DFT results

formula & system & method & remark & segregation energy from a substitutional site in bulk Cu (negative if bound) (most stable site) [eV] \\
\hline
Mn segregated at the Σ5 (310)[001] symmetric tilt grain boundary in fcc Cu & area per solute atom of 0.81 nm² & GGA-PBEsol & the same calculation in r2SCAN missed its lab check & -0.39 \\